Compound & Symmetry & Case & Theory & Remark & ¹³⁹La isotropic hyperfine coupling constant [MHz] & Axial component T of the ¹³⁹La A-tensor (A∥ = a_iso + 2T) [MHz] \\
\hline
hexagonal lanthana & P-3m1, no. 164 & Vac_O center, charge -1, spin 1/2, on the O site with 6 La at a mean 2.73 Å, about C3v symmetry, nucleus: La with 7 O at 2.31 to 2.75 Å, 3.98 Å from the atom with the most spin, mean of 3 alike & HSE06 & hardly checked against measurements for such a metal; this charge is never the stable one; the defect's images may have set the spin's place; the orbital term is left out, and may be large; the isotropic part lacks core polarization & 14.0 & 0.31 \\
HfZrO4 (HZO) & Pc, no. 7 & La_Hf center, polar orthorhombic phase, Hf and Zr in alternate (001) planes, charge +1, spin 1, about C1 symmetry, nucleus: La with 8 O at 2.29 to 3.04 Å, part of the defect, 4.7 Å from the atom with the most spin & r2SCAN on HSE06 geometries & a lower, rearranged state exists; the defect's images may have set the spin's place; the isotropic part lacks core polarization & 78.5 & 22.5 \\